With r²SCAN, we obtain for Al6WTi (space group C2/m) a mean distance from the W site to its 12 nearest neighbours of 2.784 Å.